monoclinic Nb2F (C2/m), nonmagnetic calculation by r²SCAN → energy of formation -1.35 eV per atom
orthorhombic Ta3Bi5 (Pmma) by r²SCAN+rVV10 → energy of formation 0.06 eV per atom